[HSE] ferroelectric LiNbO₃ (R3c), copper-on-niobium substitution (remark: this charge state isn't settled): nearest-neighbour distance d_NN of Cu (neighbour: O), charge +4 = 1.81 angstrom, Cu off-site displacement, q = +4 = 0.88 angstrom